A Ga atom (bonded to 4 O; to 5 O without the defect; 2.28 Å from the defect) at an O vacancy (charge +2; the missing O was bonded to 2 Ga and 1 Zn; nearest metals Zn at 1.8 Å, Ga at 2.2 Å, Ga at 2.3 Å, Zn at 2.9 Å and Zn at 3.4 Å) in a-InGaZnO4 was studied in r²SCAN (remark: not checked against measurements; a learned potential made the glass; without the cell's charged background, about 0.2 eV higher per unit of positive charge; with the core hole its sign may differ), where its initial-state Ga 1s binding-energy shift (relative to its element's mean in the defect-free film) equals 0.04 eV and its initial-state Ga 1s binding-energy shift (relative to the same atom without the defect) equals -0.09 eV.

atomic H adsorbed on α-cristobalite SiO2(101) with 4.9 OCH3 per nm² (coverage 0.61 per nm²) was studied in r²SCAN+rVV10 (remark: at best metastable, as a reacted form is lower in r2SCAN+rVV10), where its deformation energy of the surface equals 0.00 eV, its interaction energy of the deformed adsorbate and surface equals -0.09 eV, its nonlocal dispersion term of the adsorption energy equals -0.04 eV, its zero-point energy change on adsorption equals 0.04 eV and its highest harmonic wavenumber of the adsorbate equals 252 cm-1.

The reaction SiCl2(g) + Cl* → SiCl3* (insertion in a surface bond) at a surface Si atom on Cl-covered Si(001)-2×1, with one Ge atom just under the site (2.36 nm² cell) was studied in transition-state theory on ωB97M-V//r²SCAN+rVV10 with a CCSD(T) cluster correction (remark: not checked against measurements), where its log10 of the rate of crossing the barrier in s⁻¹ (from the gas at 1 Torr, per free site, 400 °C) equals -1.3, its log10 of the rate of crossing the barrier in s⁻¹ (from the gas at 1 Torr, per free site, 600 °C) equals -0.7, its log10 of the rate of crossing the barrier in s⁻¹ (from the gas at 1 Torr, per free site, 800 °C) equals -0.2, its log10 of the rate of crossing the barrier in s⁻¹ (from the gas at 1 Torr, per free site, 1000 °C) equals 0.1, its log10 of the rate constant of crossing the barrier in s⁻¹ (from the adsorbed state, 400 °C) equals 7.5 and its log10 of the rate constant of crossing the barrier in s⁻¹ (from the adsorbed state, 600 °C) equals 8.4.

Within harmonic transition-state theory on RPBE//rev-vdW-DF2, the reaction cyclo[CCCH2CH2CCCH2CH]* + O* → cyclo[CCCH2CHCCCHCH2]* + OH* on Ir(211) is found to have a log10 of the forward rate constant in s⁻¹ (200 °C, per site at unit coverages) of -4.6, a log10 of the forward rate constant in s⁻¹ (300 °C, per site at unit coverages) of -1.5, a log10 of the forward rate constant in s⁻¹ (400 °C, per site at unit coverages) of 0.6 and a log10 of the backward rate constant in s⁻¹ (300 °C, per site at unit coverages) of -0.1.

Within optB88-vdW//rev-vdW-DF2, the reaction AlH(acac)* → Al(acac)* + H* on Al-terminated θ-CuAl2(001) (acac: acetylacetonate) (remark: the same calculation in rev-vdW-DF2 missed its lab check; the surface itself rearranges) is found to have an activation barrier from the adsorbed reactant of 1.12 eV.

RuH(PF2)2* dissociation to Ru(PF2)2* + H* at the (0001) surface of ruthenium was studied in optB88-vdW//rev-vdW-DF2 (remark: this method puts whole depositions too far uphill), where its reaction energy (each species adsorbed separately) equals -0.15 eV.

Within RPBE//r²SCAN+rVV10, the reaction Hf(CH3COO)* + 3 F* → Hf vacancy + HfF3(CH3COO)(g) at a top Hf atom (originally bonded to already come out onto the surface, 6.3 Å from its site, and has 6 F) on fluorinated monoclinic HfO2(-111), with 18.3 F per nm² (in a rebuilt form of the surface, 1.31 nm² cell) (remark: not checked against measurements; a state may be metastable; the surface has many rebuilt forms, and lower ones may exist; the surface is metastable, as it has a lower form) is found to have a desorption energy of the etch product of 0.25 eV.

Within r²SCAN+rVV10, Hf(NEt2)4 adsorbed on amorphous Al2O3 with 7.2 OH per nm² (coverage 0.45 per nm², intact) (remark: one small patch, and a learned potential made the glass; the surface is metastable, as it has a lower form; at best metastable, as a reacted form is lower in r2SCAN+rVV10) is found to have a net Bader charge on the adsorbate of 0.01 e and a vacuum level shift on adsorption of 0.23 eV.

Within ωB97M-V//r²SCAN+rVV10, adsorbed BF3 on unpassivated Si(100) with a p(2×2) buckled-dimer reconstruction (coverage 0.85 per nm², intact) (remark: the same calculation in r2SCAN+rVV10 missed its lab check; at best metastable, as a reacted form is lower in r2SCAN+rVV10) is found to have an adsorption energy (negative if bound) of -0.27 eV.

Within LAK, Nb2CS MAX phase (r2SCAN structure) is found to have a mean Fermi velocity of 6.00 ×10⁵ m/s.

H in an interstitial position at the (211) twin GB of C11b MoSi2 (one solute atom per 0.85 nm²) was studied in r²SCAN (remark: not checked against measurements), where its Rice-Wang change in the work of separation per solute atom (negative if embrittling) (solute at its most stable site on either fracture surface) equals -1.09 eV, its change in the work of separation per area (solute at its most stable site on either fracture surface) equals -0.20 J/m² and its free-surface segregation energy from an interstitial site in bulk MoSi2 (negative if bound) (solute at its most stable site on either fracture surface) equals -1.80 eV.

In substituting for Mo at the unstable stacking fault for 1/2[1-11] slip on (110) in molybdenum (Mo) (space group Im-3m, #229) was studied in r²SCAN, where its Bader charge of In (on the site nearest the fault plane) equals -0.11 e, its distance from In to its nearest atom (on the site nearest the fault plane) equals 2.796 Å, its Bader charge of In (far from the fault) equals -0.07 e, its distance from In to its nearest atom (far from the fault) equals 2.804 Å and its relaxation volume (far from the fault) equals 3.9 Å³.

the asymmetric Σ3 (44-5)/(-2-27)[1-10] tilt grain boundary in CsCl-type IrAl was studied in r²SCAN, where its shortest Al-Al distance equals 2.63 Å, its shortest Al-Ir distance equals 2.47 Å and its shortest Ir-Ir distance equals 2.70 Å.

An interstitial N atom in beta-gallium sesquioxide (space group C2/m, #12) (charge +2, spin 1/2, about C1 symmetry, nucleus: Ga with 6 O at 1.91 to 2.17 Å, 3.28 Å from the atom with the most spin) was studied in r²SCAN on HSE06 geometries, where its quadrupole coupling eQVzz/h of ⁶⁹Ga equals 23.5 MHz and its net spin on the atom (in its Voronoi cell) equals 0.007 electrons.

A Ga atom (bonded to 5 O at 1.88 to 2.19 Å) in amorphous In-Ga-Zn oxide (In:Ga:Zn = 2:1:1) (defect-free, quenched sample 5) was studied in r²SCAN (remark: such values missed their lab check; a learned potential made the glass), where its quadrupole coupling C_Q of ⁷¹Ga equals 10.5 MHz and its field-gradient asymmetry η equals 0.48.

Within r²SCAN, substitutional Cl on the O site in amorphous In-Ga-O (In:Ga = 3:1) (charge +1, as a chloride ion, with Cl bonded to In at 2.44 Å, Ga at 2.55 Å, In at 2.60 Å, In at 2.81 Å, In at 2.86 Å) (remark: a learned potential made the glass) is found to have a highest harmonic wavenumber of the defect's atoms, with the host held of 350 cm-1 and a Bader charge of that Cl of -0.67 e.